Simulation summary

wurtzite-structure Al0.67Sc0.33N containing 4.17 at.% calcium and 4.17 at.% silicon relative to total cations, zero stress, one Al28Sc16Si2Ca2N48 special quasirandom structure (SQS) | PBEsol (remark: the same calculation in r2SCAN+rVV10 missed its lab check) | ε∞ (E ⊥ c) 5.47 | high-frequency dielectric constant parallel to the c axis 5.74
Ga0.75Sc0.25N (wurtzite, compensated vacancies, cation sites 2.08% vacant, N sites 2.08% vacant), zero stress, one Ga35Sc12N47 special quasirandom structure (SQS) | r2SCAN (remark: the same calculation in r2SCAN+rVV10 missed its lab check) | ε∞ (E ⊥ c) 5.69 | high-frequency dielectric constant parallel to the c axis 5.82
w-GaN:In with In at 33.3% of cation sites, film orientation (0001), -3% biaxial strain, Ga32In16N48 simulation cell, one quasi-random structure | r2SCAN (remark: the same calculation in r2SCAN+rVV10 missed its lab check) | ε∞ (E ⊥ c) 5.90 | high-frequency dielectric constant parallel to the c axis 6.36
wurtzite AlN with Zr on 6.25% of the cation sites and compensating vacancies on 2.08% of the cation sites, (0001) film at -2% biaxial strain, one quasi-random Al44Zr3N48 cell | r2SCAN+rVV10 (remark: this method missed its lab check) | ε∞ (E ⊥ c) 4.42 | high-frequency dielectric constant parallel to the c axis 4.67
wurtzite-structure AlN containing 8.33 at.% zinc and 8.33 at.% silicon relative to total cations, film orientation (0001), 0% biaxial strain, Al40Zn4Si4N48 simulation cell, one quasi-random structure | r2SCAN+rVV10 (remark: this method missed its lab check) | ε∞ (E ⊥ c) 4.33 | high-frequency dielectric constant parallel to the c axis 4.54
w-AlN:Sb with Sb at 4.17% of cation sites, zero stress, one Al46Sb2N48 special quasirandom structure (SQS) | r2SCAN+rVV10 (remark: this method missed its lab check) | ε∞ (E ⊥ c) 4.54 | high-frequency dielectric constant parallel to the c axis 4.72
wurtzite AlN with Ca on 16.7% of the cation sites and Ti on 16.7% of the cation sites, (0001) film at -2% biaxial strain, one quasi-random Al32Ca8Ti8N48 cell | PBEsol (remark: the same calculation in r2SCAN+rVV10 missed its lab check) | ε∞ (E ⊥ c) 5.65 | high-frequency dielectric constant parallel to the c axis 5.88
wurtzite AlN with substitutional Ca (8.33% of cations) and substitutional O (8.33% of anions), zero stress, one Al44Ca4N44O4 special quasirandom structure (SQS) | r2SCAN (remark: the same calculation in r2SCAN+rVV10 missed its lab check) | ε∞ (E ⊥ c) 4.19 | high-frequency dielectric constant parallel to the c axis 4.36
wurtzite ZnO with Be on 50% of the cation sites, stress-free, one quasi-random Zn24Be24O48 cell | r2SCAN+rVV10 (remark: this method missed its lab check) | ε∞ (E ⊥ c) 3.54 | high-frequency dielectric constant parallel to the c axis 3.61
wurtzite GaN with Zn on 25% of the cation sites and Mo on 8.33% of the cation sites, stress-free, one quasi-random Ga32Zn12Mo4N48 cell | HSE06 (remark: the same calculation in r2SCAN+rVV10 missed its lab check) | ε∞ (E ⊥ c) 5.87 | high-frequency dielectric constant parallel to the c axis 6.06
wurtzite-structure AlN containing 12.5 at.% beryllium and 12.5 at.% germanium relative to total cations, zero stress, one Al36Be6Ge6N48 special quasirandom structure (SQS) | LDA (remark: the same calculation in r2SCAN+rVV10 missed its lab check) | ε∞ (E ⊥ c) 4.70 | high-frequency dielectric constant parallel to the c axis 4.95
wurtzite-structure GaN containing 16.7 at.% calcium and 16.7 at.% hafnium relative to total cations, film orientation (0001), -2% biaxial strain, Ga32Ca8Hf8N48 simulation cell, one quasi-random structure | PBEsol (remark: the same calculation in r2SCAN+rVV10 missed its lab check) | ε∞ (E ⊥ c) 6.28 | high-frequency dielectric constant parallel to the c axis 6.48
wurtzite-structure GaN containing 8.33 at.% calcium and 8.33 at.% zirconium relative to total cations, film orientation (0001), 0% biaxial strain, Ga40Ca4Zr4N48 simulation cell, one quasi-random structure | r2SCAN (remark: the same calculation in r2SCAN+rVV10 missed its lab check) | ε∞ (E ⊥ c) 5.72 | high-frequency dielectric constant parallel to the c axis 5.89
wurtzite-structure AlN containing 8.33 at.% zinc and 8.33 at.% zirconium relative to total cations, film orientation (0001), -2% biaxial strain, Al40Zn4Zr4N48 simulation cell, one quasi-random structure | LDA (remark: the same calculation in r2SCAN+rVV10 missed its lab check) | ε∞ (E ⊥ c) 5.02 | high-frequency dielectric constant parallel to the c axis 5.38
w-Al0.67Sc0.33N:Y with Y at 8.33% of cation sites, film orientation (0001), +2% biaxial strain, Al28Sc16Y4N48 simulation cell, one quasi-random structure | r2SCAN (remark: the same calculation in r2SCAN+rVV10 missed its lab check) | ε∞ (E ⊥ c) 5.23 | high-frequency dielectric constant parallel to the c axis 5.47
w-GaN:La with La at 33.3% of cation sites, film orientation (0001), +2% biaxial strain, Ga32La16N48 simulation cell, one quasi-random structure | r2SCAN+rVV10 (remark: this method missed its lab check) | ε∞ (E ⊥ c) 6.95 | high-frequency dielectric constant parallel to the c axis 6.80